Crystal & Space group & System & Method & Largest lasting moment of a d shell in the paramagnet [μB] & Largest instantaneous moment of a d shell [μB] & Mass enhancement of the quasiparticles \\
\hline
orthorhombic Hf$_2$CoN & Cmcm, orthorhombic & -2.4% [010] uniaxial strain & PBEsol+DMFT & 0.316 & 1.448 & 1.356 \\
rhombohedral molybdenum diboride & - & - & PBEsol+DMFT & 0.063 & 1.721 & 1.076 \\